AgBi2S3Cl(010) surface (No. 11), 4.0 Å film
functional: LDA
electron affinity χ: 4.1 eV

ScRuRh2B (P4/mmm)
functional: PBEsol
density of states within about 0.4 eV of the Fermi energy: 0.611 states/eV per atom

Sr6S5Se (No. 12), Ba(Sr) center (site 1 of 2), 1 in 24
functional: HSE06
substitution energy: 0.2 eV

Nb8As3P5 (No. 25)
functional: r2SCAN
a: 3.376 Å
unit-cell parameter b: 3.387 Å
unit-cell edge length c: 23.19 Å

Ir3Si2 (No. 164)
functional: PBEsol
density of states within about 0.4 eV of the Fermi energy: 0.203 states/eV per atom

Y3ZnGa3Ge2(10-10) surface (No. 189), 18.3 Å film
functional: vdW-DF2
E_vac − EF: 3.4 eV

Nb2Pt9Au (P4/mmm)
functional: r2SCAN
a: 3.982 Å
unit-cell edge length c: 11.90 Å

Ir2AuZn3 (No. 65), Au(Ir)× center, 24-atom cell, from the pure elements
functional: HSE06
remark: doubtful: it includes the strain energy of another functional's geometry
defect formation energy: 0.4 eV

VPd3 (No. 221), Bi(V) center, 1 in 8
functional: PET-OMat-S (machine-learned potential)
remark: not the ground state
substitution energy: 0.3 eV

YRhZn4 (No. 216)
functional: r2SCAN
polycrystalline longitudinal sound velocity: 4.993 km/s
vt (polycrystal): 2.804 km/s
θD^el: 372.7 K

Na2Cu2ZrS4(010) surface (No. 12), 7.4 Å film
functional: AM05
electron affinity χ: 3.2 eV

cubic CaSiO3 perovskite (No. 221), Ir(Si) center, 1 in 7
functional: PBEsol
substitution energy: 8.1 eV